According to PBEsol, Ag2Cu7Sn2Bi [P3m1] (remark: doubtful: it includes the strain energy of another functional's geometry) has a formation enthalpy of 0.12 eV per atom.
At the PBE level, TaWN<sub>2</sub> [#164] shows a formation enthalpy of -0.56 eV per atom.